Simulation summary

removal of one hydrogen atom from an isolated InHI2 molecule to leave InI2
functional: B2GP-PLYP-D3(BJ)//ωB97X-D3(BJ)
remark: not checked against measurements
bond dissociation energy at 0 K: 2.54 eV

gas-phase dissociation guan → (CH3)2NC(N)NCH(CH3)2 + iPr, parent molecule: the neutral radical of the N,N'-diisopropyl-2-dimethylamidoguanidinato ligand
functional: r2SCAN-D4//ωB97X-D3(BJ)
remark: not checked against measurements
bond dissociation energy at 0 K: 2.74 eV

gas-phase dissociation SnMe(OMe) → Sn(OMe) + CH3
functional: PBE0-D3(BJ)//ωB97X-D3(BJ)
remark: not checked against measurements
bond dissociation energy at 0 K: 2.42 eV

gas-phase diatomic PtS dissociating to Pt + S
functional: PBE0-D3(BJ)//ωB97X-D3(BJ)
remark: not checked against measurements; includes a large, rough spin-orbit shift; a ground state's spin is unsure
bond dissociation energy at 0 K: 4.02 eV